InMe3 adsorbed on Si(100)-(2×1), with one Cl on each dimer atom (coverage 0.85 per nm², intact) was studied in r2SCAN+rVV10 (remark: at best metastable, as a reacted form is lower in r2SCAN+rVV10), where its shortest nonbonded distance from adsorbate In to surface Cl equals 3.14 Å.